Simulation summary

compound, space group, case, method, work function φ [eV]
Z phase (CrNNb), -, "(110) surface, 8.5-Å-thick slab", r²SCAN, 3.7
Ni2Sn3, -, "(0001) slab, thickness ≈ 12 Å, In substituted for the outermost Sn", r²SCAN, 3.9
NZnZr3 (110), Cmcm, 9.5-Å-thick slab, GGA-PBEsol, 3.3
Au3MgZn4 (010), C2/m, 9.1-Å-thick slab, HSE, 4.1